Computed values

With r²SCAN, we obtain for tetragonal NbRhAu(110) surface (space group I4mm) (11.9 Å slab) a surface formation energy of 1.61 J/m^2.